DFT (LDA) run on SnAuSb (space group F4̄3m, cubic), point defect Auᵢ⁰, 24-atom cell, μi = μi(pure element) (remark: doubtful: it includes the strain energy of another functional's geometry) finished: defect formation energy = 0.38 eV
vdW-DF-cx run on Pt7Al (space group Fm-3m), neutral Pt vacancy (next to 2 Al and 10 Pt), 32-atom cell, Al-rich (remark: doubtful: it includes the strain energy of another functional's geometry) finished: defect formation energy = 1.09 eV
MACE-MPA-0 (machine-learned potential) run on Co₂LaBP (space group I4mm, tetragonal), point defect P_B⁰, 25-atom cell, μi = μi(pure element) finished: defect formation energy = -1.01 eV
r2SCAN+SOC run on CdPb₃SSe₃ (space group P1, triclinic), point defect Hᵢ⁰, 32-atom cell, μi = μi(pure element) (remark: doubtful: it includes the strain energy of another functional's geometry) finished: defect formation energy = 1.02 eV